Simulation summary

## XeF2(ads) on a-HfO2, OH site density 6.7 /nm², molecular adsorbate, areal density 0.84 nm⁻²
r2SCAN+rVV10 results
remark: one small patch, and a learned potential made the glass; at best metastable, as a reacted form is lower in r2SCAN+rVV10
d_min(F_ads-Hf_surf): 2.46 Å
shortest H···F hydrogen-bond distance (surface O-H donor): 1.93 Å
largest Xe-F bond length change, adsorbed minus free molecule: 0.049 Å